Calculated properties

Within RPBE//r²SCAN+rVV10, an inhibitor layer of (dimethylamino)trimethylsilane (bound by SiMe3(NMe2) → SiC5H14N* + ½ H2) on clean (110) facet of W (slab cell with a surface area of 1.48 nm²) (remark: r2SCAN+rVV10 missed its lab check on layers' densities and losses) is found to have a ΔE$_{rxn}$ per added molecule, 0 → 0.7 nm⁻² of 0.36 eV, a ΔE$_{rxn}$ per added molecule, 0.7 → 1.3 nm⁻² of 0.77 eV and a ΔE$_{rxn}$ per added molecule, 1.3 → 2 nm⁻² of 1.01 eV.

Within ωB97M-V//r²SCAN+rVV10, an inhibitor layer of CF3COOH (bound by CF3COOH + OH* → C2O2F3* + H2O) on amorphous HfO2 with 6.7 OH per nm² (1.19 nm² cell) (remark: r2SCAN+rVV10 missed its lab check on layers' densities and losses; one patch of a glass that a learned potential made) is found to have a ΔE$_{rxn}$ per added molecule, 0 → 0.8 nm⁻² of -0.93 eV, a ΔE$_{rxn}$ per added molecule, 0.8 → 1.7 nm⁻² of -1.04 eV, a ΔE$_{rxn}$ per added molecule, 1.7 → 2.5 nm⁻² of -0.72 eV, a ΔE$_{rxn}$ per added molecule, 2.5 → 3.3 nm⁻² of -0.57 eV, a ΔE$_{rxn}$ per added molecule, 3.3 → 4.2 nm⁻² of -0.19 eV and a ΔE$_{rxn}$ per added molecule, 4.2 → 5 nm⁻² of 0.19 eV.